1. Fe2Si8As3P5 [P1], P1 order with 53% unlike pairs: PBEsol energy relative to the P1 ordering with 58% unlike pairs -3.553 meV/atom